Compound, Symmetry, Case, Functional, Remark, Shortest interatomic distance to Fe at the core in charge state +1 [Å], "Löwdin Q(Fe), core site, charge state +1 [e]", "m_Hirshfeld(Fe) at the dislocation core, q = +1 [μ_B]", "Distance of the lowest-energy site from the dislocation core centre, charge state +1 [Å]", "Percentage excess in Voronoi volume, in the pristine core, at its preferred site in charge state +1 [%]"
Si, Fd-3m, "interstitial Fe at the perfect 60° dislocation, Burgers vector 1/2⟨110⟩, line along ⟨110⟩, glide plane (111), core structure: glide set, with a 5/7 ring and its core atoms paired along the line, one defect per 15.4 Å of line", r²SCAN, an electronic state is unsure, 2.35, 0.74, 2.37, 5.2, -5.0